| Compound | Symmetry | System | Method | Remark | Result | measured |
|---|---|---|---|---|---|---|
| hcp Zn | - | - | PBE+D4 | - | DOS near E_F (about ±0.4 eV) 0.210 states/eV per atom | - |
| NbAs2 | I4/mmm, tetragonal | neutral Nb-site vacancy (V_Nb), Nb-rich limit, 27-atom supercell | DFT (PBE) | doubtful: it includes the strain energy of another functional's geometry | defect formation enthalpy ΔH_f 2.02 eV | - |
| melilite-type La2Si3N4O3(100) surface | - | film thickness 11.7 Å | vdW-DF-cx | - | conduction band minimum below the vacuum level 2.03 eV | - |
| Ge3C | P2/m | P substituting for C, 25% P | DFT (r2SCAN) | - | cell parameter a 6.044 Å; unit cell dimension b 3.739 Å; lattice parameter c 6.616 Å; d_avg (doped site to nearest atom) 1.837 Å; per-atom volume change ΔV/V_0 6.545 % | - |
| SbFeO3 | R3c | neutral Sb vacancy, 30-atom cell | DFT (PBEsol) | - | computed largest energy gap near the Fermi level 0.253 eV; computed energy separation between the highest filled and lowest empty states 0.000 eV | - |
| KI | Immm, orthorhombic | at a (110) biaxial strain of -2.25% | TASK | - | computed largest energy gap near the Fermi level 7.050 eV; computed energy separation between the highest filled and lowest empty states 7.050 eV | unstrained KI (rocksalt, Fm-3m): band gap = 6.0 eV |
| ZrMoSi | Fmmm | - | PET-OMat-S (machine-learned potential) | - | polycrystalline shear modulus in the Voigt-Reuss-Hill approximation 96.38 GPa; modulus of elasticity (Hill average) 242.4 GPa; Hill-averaged Poisson ratio 0.258; longitudinal wave velocity of the polycrystalline aggregate 6.403 km s⁻¹; isotropic aggregate V_S 3.659 km s⁻¹; Debye temperature Θ_D from the average sound velocity 475.0 K | - |
| In3NAsSb | Cm | - | LAK | doubtful: it includes the strain energy of another functional's geometry | formation energy -0.07 eV per atom | - |
| Zn3Cd2Se3Te2 | Cm, monoclinic | Bi on the Se site (Bi_Se) (next to 4 Zn), on 1 of 9 sublattice sites | DFT (PBE) | doubtful | total magnetic moment per cell 0.471 μ_B; maximum spin magnetic moment on a single atom 0.232 μ_B | - |
| AlVLi2O4(100) surface | Pmmn, orthorhombic | film thickness 8.1 Å | DFT (PBEsol) | - | IP 2.54 eV | - |
| Ga3PAsSb(11-20) surface | P3m1, trigonal | film thickness 4.1 Å | DFT (PBE) | - | computed E_g (direct) 1.636 eV | - |
| α-Bi(0001) surface | - | film thickness 11.6 Å | DFT (LDA) | doubtful: it includes the strain energy of another functional's geometry | surface energy σ 0.32 J/m2 | Bi (phase not stated): mean surface energy = 0.55 J/m² (523 K, approximate value) |
| 4H-SnS2 | - | sheet, 1-layer-thick film | PBE+D3(BJ) | - | IP 6.75 eV | SnS2 (P-3m1): ionisation energy = 6.44 eV (single crystal, 300 K, slight surface contamination, possible band bending, XPS) |
| CdZn3O4 | P3m1 | - | DFT (PBE) | - | formation energy -1.28 eV per atom | - |
| Mg2AgZn | Fm-3m | neutral Mg-on-Ag antisite, 32-atom cell, from the pure elements | PET-MAD-S 1.6 (machine-learned potential) | - | defect formation enthalpy ΔH_f 0.61 eV | - |
| InGaAsSb | R3m | (11-20) surface, 8.8 Å film | DFT (PBE) | - | IP 4.73 eV | - |
| Ga2AsP(010) surface | Cm, monoclinic | film thickness 11.7 Å | PET-OMAD-S (machine-learned potential) | - | surface energy σ 0.69 J/m2 | - |
| PdMnGe(10-10) surface | P-62m, hexagonal | film thickness 16.2 Å | MACE-MPA-0 (machine-learned potential) | - | surface energy σ 1.24 J/m2 | - |
| Mg2HgS2Se | P3m1 | - | DFT (PBE) | - | computed largest energy gap near the Fermi level 0.794 eV; computed energy separation between the highest filled and lowest empty states 0.794 eV | - |
| MoWTa2C4 | Amm2, orthorhombic | neutral W antisite on the Ta site (W_Ta) (site 1 of 2), 24-atom supercell, elemental reference states | DFT (r2SCAN) | - | defect formation enthalpy ΔH_f 0.15 eV | - |
| MoWSi4(110) surface | Cmme, orthorhombic | film thickness 5.9 Å | rSCAN | doubtful: it includes the strain energy of another functional's geometry | surface energy σ 2.49 J/m2 | - |
| VNbTi2O8 | P1, triclinic | Pb on the Ti site (Pb_Ti) (site 2 of 2), on 1 of 6 sublattice sites | hybrid DFT (HSE06) | doubtful | computed largest energy gap near the Fermi level 1.446 eV | - |
| Ta3Ca2BaO9 | P-3m1, trigonal | - | SevenNet-l3i5 (machine-learned potential) | - | maximum zone-centre vibrational frequency of the computational cell 678.6 cm-1 | - |
| GaScMgO4 | R3m, rhombohedral | In on the Mg site (In_Mg), on 1 of 4 sublattice sites | DFT (r2SCAN) | - | cell parameter a 3.322 Å; lattice parameter c 25.69 Å; avg. dopant–NN distance (4 neighbors) 2.083 Å; per-atom volume change ΔV/V_0 3.654 % | - |